First-principles data

Compound; Symmetry; Case; Method; Result
Ni2AuGa; P4/mmm; -; DFT-r2SCAN; ΔE_f -0.19 eV atom⁻¹
Co6Zn3Si2Ge; Cmmm, no. 65; +1% biaxial strain in the (001) plane; SevenNet-0 (machine-learned potential); frequency of the lowest Γ-point optical mode (negative values denote imaginary frequencies) 71.61 1/cm